Calculated properties

amorphous mixed oxide of indium, gallium and zinc in the atomic proportions 4:1:1, O atom (bonded to 3 In and 1 Ga; 3.18 Å from the defect) at interstitial H (charge -1; as a hydroxyl; nearest metals In at 2.6 Å, In at 2.7 Å, In at 2.8 Å, Zn at 3.2 Å and In at 3.2 Å) / LAK on r²SCAN geometries (remark: such values missed their lab check; a learned potential made the glass; it may ionize in a larger cell; metals trap two of the electrons, and in HSE06 such forms are almost never as stable as charge +1) / quadrupole coupling C_Q of ¹⁷O: 2.12 MHz
ordered Hf₀.₅Zr₀.₅O₂ (Pc), substitutional sulfur on the oxygen site (S_O), on the O site with 2 Hf + 2 Zr neighbours at a mean 2.19 Å, net spin 0 μB at charge +6 and 1 μB at charge +5 / HISS (remark: it has rearranged away from the named sites; one charge is never the lowest (negative U); an unsure charge correction; a lower structure may be missing; such values missed their lab check) / vertical emission energy if radiative (electron capture at charge +6): 1.13 eV / vertical photoionization energy (electron release from charge +5): 5.69 eV
amorphous mixed oxide of indium, gallium and zinc in the atomic proportions 2:1:3, nearest metal to an H on metal at interstitial H (charge -1) / HSE06 on r²SCAN geometries (remark: such values missed their lab check; a learned potential made the glass; some sites include a lasting rearrangement of the glass; most sites probably have a lower form) / size of the quadrupole coupling C_Q of ⁷¹Ga (mean over 5 sites where that is Ga): 14.9 MHz / size of the quadrupole coupling C_Q of ⁷¹Ga (lowest of 5 sites where that is Ga): 8.6 MHz / size of the quadrupole coupling C_Q of ⁷¹Ga (highest of 5 sites where that is Ga): 26.6 MHz / scatter (1σ) of the size of the quadrupole coupling C_Q of ⁷¹Ga (over 5 sites where that is Ga): 7.2 MHz
aqueous cleavage of the Si-Si bond of Si(OH)3-SiH2BH3⁻ (a cluster model of boron-doped silicon) by water, 3 further explicit waters, in pure water, associative path / ωB97M-V/C-PCM//B3LYP-D4 (remark: this method missed its lab check; the change with temperature is unreliable) / log10 of the Eyring rate per bond in s⁻¹ (80 °C, in pure water): -13.2 / log10 of the Eyring rate per bond in s⁻¹ (160 °C, in pure water): -10.2
the reaction (CH3)3CNH2* → CH3C(CH2)(CH3)NH2* + H* on Rh(111) precovered with 1.9 (EtCp) per nm², 1.57 nm² cell / RPBE//rev-vdW-DF2 (remark: any barrier to entering the layer is left out) / energy of the transition state relative to the gas-phase reactant: 1.37 eV
bare tetragonal SrTiO3(001), TiO2-ended, ordered monolayer of the carboxylic acid C7H6O2 (R-COOH → RCOO* + H*, R = phenyl, H* on a surface anion), 4.95 molecules per nm², 3 per cell / rev-vdW-DF2 (remark: not checked against measurements) / reaction energy per molecule (from the uncoated surface and the gas, negative if favourable): -2.05 eV / reaction energy per area (from the uncoated surface and the gas, negative if favourable): -10.2 eV/nm²
Cu₂Al₃ (P3̄m1), freestanding 0.61-nm-thick (112̄0)-oriented thin film, 3 atomic layers, 300 K, current along [1-100] / DFT-r2SCAN (remark: not checked against measurements) / ballistic conductance per width (Fermi level shifted by -0.2 eV): 6.34 G₀/nm / ballistic conductance per width (Fermi level shifted by -0.1 eV): 6.44 G₀/nm / ballistic conductance per width (Fermi level shifted by +0.1 eV): 5.58 G₀/nm / ballistic conductance per width (Fermi level shifted by +0.2 eV): 5.57 G₀/nm
C₂H₂ adsorbate on D0₂₃-type ZrAl₃(110), Al termination / RPBE//rev-vdW-DF2 (remark: the same calculation in rev-vdW-DF2 missed its lab check on binding energies) / harmonic free energy of adsorption at 10 Pa (200 °C): -0.59 eV / harmonic free energy of adsorption at 10 Pa (300 °C): -0.33 eV / harmonic free energy of adsorption at 10 Pa (400 °C): -0.07 eV
3C-gallium phosphide, substitutional rhodium on the gallium site (Rh_Ga), net spin 1 μB at charge +1 and 0 μB at charge 0 / DFT-HSE06 (remark: the spin is unsure) / mass-weighted displacement ΔQ between the charge states (+1/0): 4.27 amu^½ Å / largest displacement of an atom between the charge states (+1/0): 0.22 Å
a single Ir adatom at an A step (with a square microfacet) of Au(111) / r²SCAN+rVV10 (remark: the adatom is metastable, as it's lower once it enters or rearranges the surface) / distance to the nearest Au atom (at the step's foot): 2.60 Å / Bader charge (at the step's foot): 0.02 e / magnitude of its Hirshfeld spin moment (at the step's foot): 0.94 μB
RuO₂/o-Hf₀.₅Zr₀.₅O₂/RuO₂ stack in short circuit ((001)-oriented Pca2_1 film, O-terminated (100) electrodes), 8 cation planes thick, ordered alloy, rutile RuO2 strained to fit the film, abrupt single-domain model, polarization counted from cubic fluorite, with 1 O removed for each outermost cation at its top interface, polarized away from the top interface, at the interface that the polarization points away from / r²SCAN+rVV10 (remark: not checked against measurements; an electrode reconstructed; the film reconstructed here) / distance from the film's outermost cations to the electrode's first plane: 1.22 Å / buckling of the electrode's first plane: 0.28 Å / Bader charge of the nearer half of the electrode: -7.29 e/nm²
theta-Al2O3 (C2/m), Hf on Al's site, charge 0, spin 1/2, on the Al site with 6 O at a mean 1.93 Å, about Cs symmetry, nucleus: O with 3 Al at 1.80 to 1.99 Å and 1 Hf at 2.25 Å, 2.25 Å from the atom with the most spin, mean of 2 alike / DFT-HSE06 / principal ¹⁷O hyperfine value (smallest in size): -11.6 MHz / principal ¹⁷O hyperfine value (middle in size): -12.0 MHz / principal ¹⁷O hyperfine value (largest in size): -15.4 MHz / core-polarization part of the isotropic ¹⁷O hyperfine coupling: 0.43 MHz
HfF4(-111), reaction Hf(C2H5)3* + F* → Hf vacancy + HfF(C2H5)3(g) at a top Hf atom (originally bonded to 6 F), 1.78 nm² cell / rev-vdW-DF2//r²SCAN+rVV10 (remark: not checked against measurements) / desorption energy of the etch product: 1.87 eV
monoclinic hafnium oxide, lutetium–indium complex (Lu_Hf–In_Hf), net spin 1 μB at charge -1 and 0 μB at charge -2, in a metastable form at charge -2 / HISS (remark: one charge is never the lowest (negative U); the pair isn't bound at some charges; such values missed their lab check) / relaxation energy (charge -1, from the geometry of charge -2): 1.33 eV / Huang Rhys factor (charge -1, from the geometry of charge -2): 42 / effective phonon energy (charge -1, along the -1/-2 configuration coordinate): 27 meV / relaxation energy (charge -2, from the geometry of charge -1): 1.42 eV / Huang Rhys factor (charge -2, from the geometry of charge -1): 43 / effective phonon energy (charge -2, along the -1/-2 configuration coordinate): 29 meV
c-boron nitride, substitutional chromium on the boron site (Cr_B), charge -2, spin 5/2, about Td symmetry, nucleus: Cr with 4 N at 1.88 Å, part of the defect and with the most spin / DD-PBE0 on HSE06 geometries / net spin on the atom (in its Voronoi cell): 3.648 electrons
argutite (germanium dioxide), substitutional zinc on the germanium site (Zn_Ge), charge -1, spin 1/2, about D2h symmetry / PBEsol on HSE06 geometries (remark: not a gapped ground state in this method) / net spin on all the Ge atoms: -0.01 electrons / net spin on all the O atoms: 0.86 electrons / net spin on all the Zn atoms: 0.16 electrons